Computed values

Gd3Pt5 in P-62m by DFT (r2SCAN) => density of states at the Fermi level with spin-orbit coupling 0.39 per eV per atom
CaMgPtIn in Amm2 by DFT (r2SCAN) => density of states at the Fermi level with spin-orbit coupling 0.36 per eV per atom
Ta4Pd3Se12 in C2/m by r²SCAN+rVV10 => density of states at the Fermi level with spin-orbit coupling 0.36 per eV per atom
Ir2RuSc8 in C2/m, #12 by DFT (r2SCAN) => density of states at the Fermi level with spin-orbit coupling 1.00 per eV per atom, cohesive energy per atom with spin-orbit coupling (SOC) 5.24 eV atom⁻¹
Ca3PdPt8 in R3m, #160 by DFT (r2SCAN) => density of states at the Fermi level with spin-orbit coupling 0.39 per eV per atom
Au3GaY in Pnma, #62 by DFT (r2SCAN) => density of states at the Fermi level with spin-orbit coupling 0.38 per eV per atom
Ba2Bi3In in Pnma, #62 by r²SCAN+rVV10 => density of states at the Fermi level with spin-orbit coupling 0.28 per eV per atom
Sc8CoAu2 in C2/m by DFT (r2SCAN) => density of states at the Fermi level with spin-orbit coupling 0.50 per eV per atom
Sc3Co2Pt in P4/mmm by DFT (r2SCAN) => density of states at the Fermi level with spin-orbit coupling 0.35 per eV per atom, cohesive energy per atom with spin-orbit coupling (SOC) 5.06 eV atom⁻¹
Ca3PtIn3Ge2 in P-62m by DFT (r2SCAN) => density of states at the Fermi level with spin-orbit coupling 0.25 per eV per atom
SbTe3Y4 in Cmmm, #65 by r²SCAN+rVV10 => density of states at the Fermi level with spin-orbit coupling 0.49 per eV per atom
Mg2Pt3In in P-3m1 by DFT (r2SCAN) => density of states at the Fermi level with spin-orbit coupling 0.37 per eV per atom
As2EuHf in R-3m, #166 by DFT (r2SCAN) => density of states at the Fermi level with spin-orbit coupling 0.68 per eV per atom
BaPb3 in R-3m, #166 by DFT (r2SCAN) => density of states at the Fermi level with spin-orbit coupling 0.50 per eV per atom
AuIn3Pd4 in P4/mmm, #123 by DFT (r2SCAN) => density of states at the Fermi level with spin-orbit coupling 0.35 per eV per atom
Cu2LiSn in P6_3/mmc, #194 by DFT (r2SCAN) => density of states at the Fermi level with spin-orbit coupling 0.21 per eV per atom
ordered Sr0.5Ca0.5Sn3 in P4/mmm, #123 by DFT (r2SCAN) => density of states at the Fermi level with spin-orbit coupling 0.25 per eV per atom
CeCs3Pb2Se6 in C2/m, #12 by r²SCAN+rVV10 => density of states at the Fermi level with spin-orbit coupling 0.56 per eV per atom
Ba2CuPoO6 in Fm-3m by DFT (r2SCAN) => density of states at the Fermi level with spin-orbit coupling 0.07 per eV per atom
IO6RhTl in P312, #149 by DFT (r2SCAN) => density of states at the Fermi level with spin-orbit coupling 0.48 per eV per atom
La2MgSb2 in P4/mbm by r²SCAN+rVV10 => density of states at the Fermi level with spin-orbit coupling 0.13 per eV per atom
AuGeTe3 in C2/m, #12 by r²SCAN+rVV10 => density of states at the Fermi level with spin-orbit coupling 0.29 per eV per atom
CrV2W5 in Pbam, #55 by DFT (r2SCAN) => density of states at the Fermi level with spin-orbit coupling 0.38 per eV per atom, cohesive energy per atom with spin-orbit coupling (SOC) 6.35 eV atom⁻¹
GeSc2Te in R3m, #160 by DFT (r2SCAN) => density of states at the Fermi level with spin-orbit coupling 0.17 per eV per atom
Ir5NiY6 in Cmmm, #65 by DFT (r2SCAN) => density of states at the Fermi level with spin-orbit coupling 0.42 per eV per atom, cohesive energy per atom with spin-orbit coupling (SOC) 5.84 eV atom⁻¹
Mg8AuSn2 in Immm by DFT (r2SCAN) => density of states at the Fermi level with spin-orbit coupling 0.24 per eV per atom
Ag2Cl8NaTe in P2/m, #10 by r²SCAN+rVV10 => density of states at the Fermi level with spin-orbit coupling 0.22 per eV per atom
Ga2Ir3Mg in P4/mmm, #123 by DFT (r2SCAN) => density of states at the Fermi level with spin-orbit coupling 0.17 per eV per atom
AlSn4 in P2/c, #13 by DFT (r2SCAN) => density of states at the Fermi level with spin-orbit coupling 0.46 per eV per atom
Ga4HfNi in Cmcm, #63 by DFT (r2SCAN) => density of states at the Fermi level with spin-orbit coupling 0.32 per eV per atom
Au6CrCu in P4/mmm, #123 by DFT (r2SCAN) => density of states at the Fermi level with spin-orbit coupling 0.31 per eV per atom
RuIr3Ga4 in I4/mmm by DFT (r2SCAN) => density of states at the Fermi level with spin-orbit coupling 0.18 per eV per atom